Crystal; Symmetry; System; experiment; Method; Result
zinc-blende AlP; F-43m; -2.4% biaxial strain in the (111) plane; "unstrained AlP (cubic, F-43m): density 2.4 g/cm³ (300 K); unstrained AlP (zincblende, F-43m): a = 5.464 Å"; r2SCAN; "lattice parameter a 5.409 Å; mass density 2.435 g/cc; average nearest-neighbor distance 2.335 Å; min. P–1NN distance 2.335 Å; distance from phosphorus to the furthest atom in its first coordination sphere 2.364 Å; lattice strain Δd/d_0 of the (111) planes 1.268 %"
Ba4N2HBr; R-3m; -; -; r2SCAN; "lattice parameter a 4.076 Å; unit-cell parameter c 44.45 Å; mass density 5.127 g/cc; average nearest-neighbor distance 2.895 Å; min. Br–1NN distance 3.448 Å; distance from bromine to the furthest atom in its first coordination sphere 3.448 Å"
Al4SiC4; P63mc; -; a = 3.281, c = 21.67 Å (hexagonal, XRD), density 3.03 g/cm³ (hexagonal); HSE06; "lattice parameter a 3.270 Å; unit-cell parameter c 21.67 Å; mass density 3.046 g/cc; average nearest-neighbor distance 1.935 Å; min. Al–1NN distance 1.907 Å; distance from aluminum to the furthest atom in its first coordination sphere 2.143 Å"
AlAu; P-6m2; -; AlAu (monoclinic B31, P21/m): density 10.7 g/cm³; r2SCAN; "lattice parameter a 3.913 Å; unit-cell parameter c 2.802 Å; mass density 10.01 g/cc; average nearest-neighbor distance 2.658 Å"